First-principles data

SrCa2ZnN (Pmmm), O substituting for N, 1 in 6 | r²SCAN | density of states within about 0.4 eV of the Fermi energy 0.630 states/eV per atom
(010) Si<sub>2</sub>CGe surface (C2/m, monoclinic), 5.3 Å thick layer | LDA | density of states within about 0.2 eV of the Fermi energy 0.297 states/eV per atom
Mg<sub>3</sub>Y<sub>2</sub>Cu (R-3m, rhombohedral), yttrium-site scandium (Sc<sub>Y</sub>), 1/8 substitution | SG4 | density of states within about 0.4 eV of the Fermi energy 0.974 states/eV per atom
(100) MoCr<sub>3</sub>Rh<sub>4</sub> surface (I4/mmm, tetragonal), 7.5 Å thick layer | LDA (remark: not the ground state; doubtful: the run may have ended in a false, metastable or unconverged electronic or spin state) | magnetization M 0.3 μ_B/atom
Hg2SiS4 (I-4), neutral S-on-Hg antisite (site 2 of 2), 35-atom cell | HSE | computed widest band gap in the vicinity of the Fermi level 2.059 eV | computed E<sub>LUMO</sub> − E<sub>HOMO</sub> 2.059 eV
Nb<sub>4</sub>Ir<sub>5</sub>Zn (P4/mmm, tetragonal) | GGA-PBEsol (remark: without LO-TO splitting) | highest Γ-point phonon frequency 233 cm⁻¹
MgFeIr2 (Fm-3m), (110) surface, 4.3 Å film | GGA-PBEsol | surface formation energy 1.8 J/m2
(010) Y<sub>2</sub>ScIn<sub>3</sub>Se<sub>6</sub> surface (C2/m, monoclinic), 12.0 Å thick layer | GGA-PBEsol | electron affinity 3.1 eV
Zr<sub>3</sub>PdZn<sub>2</sub> (P4/mmm, tetragonal) | HSE (remark: doubtful: it includes the strain energy of another functional's geometry) | heat of formation -0.4 eV per atom
Mg<sub>2</sub>Sc<sub>3</sub>Ni<sub>2</sub>, (110)-cut slab, with a thickness of about 11 Å, orientation given in the ordered crystal's own axes | HSEsol | density of states within about 0.2 eV of the Fermi energy 0.598 states/eV per atom | near-E<sub>F</sub> spin polarization 14.79 % | highest spin moment of any atom 0.644 μB
Zr<sub>6</sub>ZnSb<sub>2</sub> (P31m, trigonal) | r²SCAN | density of states within about 0.4 eV of the Fermi energy 0.664 states/eV per atom
Nb3W13 (Amm2) | GGA-PBEsol | density of states within about 0.4 eV of the Fermi energy 0.428 states/eV per atom
Mg<sub>2</sub>Ni<sub>3</sub>As (R-3m, rhombohedral) | PBEsol+DMFT | largest long-lived d-shell local moment in the paramagnetic state 0.051 μB | max. instantaneous d moment 0.935 μB
Ta<sub>2</sub>TiNi<sub>3</sub>Al<sub>18</sub> (C2, monoclinic) | SevenNet-l3i5 (machine-learned potential) (remark: doubtful: it relaxed to a cell whose proportions differ from the given one's by over 8%) | heat of formation -0.3 eV per atom
HfNiGe (F-43m, cubic) | r²SCAN | volume per atom 16 Å³ per atom
ZrGa2-type TiAl<sub>2</sub>, aluminum-site antimony (Sb<sub>Al</sub>) (site 1 of 3), 1/24 substitution | GGA-PBEsol | substitution energy E<sub>sub</sub> 0.8 eV
(11-20) YNbN<sub>2</sub> surface (P6<sub>3</sub>/mmc, hexagonal), 7.9 Å thick layer | HISS (remark: doubtful) | computed electronic band gap 0.2 eV
Co<sub>3</sub>IrGa<sub>4</sub> (Pmmm, orthorhombic) | optB86b-vdW | magnetization M 0.1 μ_B/atom
Co3Ag2Cu3 (Cm), neutral Cu vacancy (next to 2 Ag, 6 Co and 4 Cu), 24-atom cell | GGA-PBEsol | average outward displacement of the defect's nearest neighbors -0.034 angstrom | maximum displacement of a host atom from its unrelaxed position 0.096 angstrom
CsLiCdO<sub>2</sub> (C2/m, monoclinic) | HSE | isotropic shear modulus μ (Hill approximation) 16.34 GPa | polycrystalline Young's modulus (Hill) 43.87 GPa | Voigt-Reuss-Hill Poisson ratio ν<sub>VRH</sub> 0.342 | longitudinal wave velocity of the polycrystalline aggregate 3.555 km s⁻¹ | S-wave velocity of the polycrystalline material 1.741 km s⁻¹ | θ<sub>D</sub> from the mean sound velocity 224.2 K
(110) nickel diselenide surface (I4<sub>1</sub>/amd, tetragonal), 9.7 Å thick layer | HSE (remark: doubtful: it includes the strain energy of another functional's geometry) | surface formation energy 0.4 J/m2
(100) HgZn<sub>4</sub>S<sub>4</sub>Se surface (Imm2, orthorhombic), 3.9 Å thick layer | GGA-PBEsol | VBM depth below vacuum 5.7 eV
Pt<sub>2</sub>AgSe<sub>3</sub> (P-3m1, trigonal), neutral silver-on-platinum antisite (Ag<sub>Pt</sub>) (6-fold site), 36-site supercell, all Δμ = 0 relative to the elemental phases | LDA (remark: doubtful: it includes the strain energy of another functional's geometry) | E<sub>form</sub> 0.7 eV
(001) Mg<sub>2</sub>PdAu<sub>8</sub> surface (C2/m, monoclinic), 6.2 Å thick layer | HSE | density of states within about 0.2 eV of the Fermi energy 0.296 states/eV per atom